DFT results

* gas-phase dissociation Ru(allyl)Cl(CO)2 → Ru(allyl)(CO)2 + Cl: r2SCAN-D4//ωB97X-D3(BJ) (remark: not checked against measurements) 0 K bond dissociation energy 3.20 eV
* H at an interstitial site in a-InGaZnO₄, charge -1, with H bonded to Zn at 1.79 Å, In at 1.97 Å, and 2.63 Å from the nearest O: r2SCAN (remark: a learned potential made the glass; this method's wavenumbers just missed their lab check) largest harmonic wavenumber of the hydrogen vibrations 1336 1/cm, q_Bader(H) -0.48 e
* gaseous CHCl=CHCl, name: (Z)-1,2-dichloroethylene: ωB97M-V//ωB97X-D3(BJ) (remark: the ion is twisted about the double bond) energy change on structural relaxation of the cation after vertical ionization -0.27 eV
* body-centered cubic niobium, Sb substitutional (Sb_Nb): PBEsol (remark: this method missed its lab check) Ω_rel 2.4 Å3